Crystal, Space group, Theory, Total magnetic moment per atom [μB/atom]
CdZnGeSe4, I-4, r2SCAN+rVV10, 0.00
CuP3Si2, "Cmc21, orthorhombic", r2SCAN+rVV10, 0.00